First-principles data

Formula	Symmetry	System	Method	Remark	Result
tetragonal SrCaLa4C2Sn2	I4/mmm	-	PET-OMAD-S (machine-learned potential)	-	shear modulus (Hill average) 34.57 GPa; Young's modulus (Hill average) 85.67 GPa; highest zone-centre vibration of the computed cell 402.9 cm⁻¹; Poisson's ratio (Hill average) 0.239; longitudinal speed of sound in a polycrystal 4.176 km/s; transverse speed of sound in a polycrystal 2.446 km/s
orthorhombic PtRhWV	Pmmm	-	HSE	without LO-TO splitting	top optical phonon 244 cm-1
trigonal Sn2In7	P-31m	biaxial ε∥ = -0.8%, (11-20) plane	r²SCAN	without LO-TO splitting	top optical phonon 105 cm-1
SrHg3Ga	I4mm	+1.5% uniaxial strain along [100]	r2SCAN+SOC	-	density of states within about 0.2 eV of the Fermi level 0.418 states/eV per atom
hexagonal AcNaSbH	P-6m2	-	DSH+SOC	-	theoretical smallest direct gap 1.248 eV
Ni3Ga2Al	P4/mmm	-	r²SCAN	-	volume 12 Å³/atom
cubic GaCa3O	Pm-3m	biaxial ε∥ = +0.8%, (001) plane	TM	-	density of states within about 0.2 eV of the Fermi level 0.685 states/eV per atom
orthorhombic BiLiRb2	Cmcm	biaxial ε∥ = -1%, (001) plane	PET-OMat-S (machine-learned potential)	-	lowest optical phonon at the zone centre (negative if imaginary) 35.11 cm⁻¹